Computed values

compound & symmetry & system & functional & total energy minus that of the P4mm configuration in which 50% of pairs are unlike [meV per atom] \\
\hline
Ge3O8Sn5 & P4mm & P4mm ordering, 33% unlike pairs & r2SCAN+rVV10 & 4.533 \\